Within PBE0-D3(BJ)//ωB97X-D3(BJ), the reactant complex of the gas-phase protolysis Sc(N(CH3)2)3 + HI → Sc(N(CH3)2)2I + HN(CH3)2 (singlet state) (remark: not checked against measurements) is found to have a relative enthalpy at 298 K (vs. separated reactants) of -41.5 kJ/mol.
the reactant complex for gas-phase oxidative addition of CH3OH to IrH(PF3)3 to give IrH2(CH3O)(PF3)3 (singlet state) was studied in r2SCAN-D4//ωB97X-D3(BJ) (remark: not checked against measurements; strong spin-orbit coupling is left out), where its relative enthalpy at 298 K (vs. separated reactants) equals -39.5 kJ/mol.
the YCl3···HI precursor complex on the gas-phase protolysis pathway to YCl2I + HCl (singlet state) was studied in PW6B95-D3(BJ)//ωB97X-D3(BJ) (remark: not checked against measurements), where its relative enthalpy at 298 K (vs. separated reactants) equals -52.8 kJ/mol.
the HfCl4···CH3CH2OH precursor complex on the gas-phase protolysis pathway to Hf(CH3CH2O)Cl3 + HCl (singlet state) was studied in PW6B95-D3(BJ)//ωB97X-D3(BJ) (remark: not checked against measurements), where its relative enthalpy at 298 K (vs. separated reactants) equals -81.9 kJ/mol.
the reactant complex of the gas-phase protolysis WH2Cp2 + CH3CH(CH3)OH → WH(CH3CH(CH3)O)Cp2 + H2 (singlet state) was studied in PW6B95-D3(BJ)//ωB97X-D3(BJ) (remark: not checked against measurements), where its relative enthalpy at 298 K (vs. separated reactants) equals -30.8 kJ/mol.
Within r2SCAN-D4//ωB97X-D3(BJ), the pre-reaction complex of the gas-phase ligand exchange Al(C2H5)2Cl + Zn(C2H5)2 → Al(C2H5)3 + Zn(C2H5)Cl (singlet state) (remark: not checked against measurements) is found to have a relative enthalpy at 298 K (vs. separated reactants) of -62.7 kJ/mol.
the product-side complex along the gas-phase abstraction path from RuCl2(CO)3 + SiCl3 to RuCl(CO)3 + SiCl4 (spin doublet) was studied in r2SCAN-D4//ωB97X-D3(BJ) (remark: not checked against measurements), where its relative enthalpy at 298 K (vs. separated reactants) equals -157.6 kJ/mol.
the product complex of the gas-phase abstraction Cu(dmap)2 + OH → Cu(CH3N(CH3)CH2C(CH3)O)(dmap) + H2O (singlet; dmap: 1-dimethylamino-2-propoxide) was studied in PBE0-D3(BJ)//ωB97X-D3(BJ) (remark: not checked against measurements), where its relative enthalpy at 298 K (vs. separated reactants) equals -257.8 kJ/mol.